DFT results

[HSE06+D3] ZrTiBr8 (space group P2, No. 3), at the lattice parameters of HfZrBr8: computed band-gap energy = 3.12 eV